Calculated properties

NaAl(CO3)(OH)2 [Imma] | DFT (r2SCAN) | upper limit of the phonon spectrum: 3470 cm^-1 | frequency of the highest longitudinal optical (LO) mode at the Γ point: 3470 cm^-1 | arithmetic mean of the phonon frequencies: 763 cm^-1 | θ_D (from mean phonon frequency): 1463 K | largest frequency gap in the phonon band structure: 1718 cm^-1 | vibrational zero-point energy: 141.9 meV atom⁻¹
Sc2O [No. 141] | DFT (r2SCAN) | a-axis resistivity at room temperature: 63 μΩ-cm | ρ_c(300 K): 40 μΩ-cm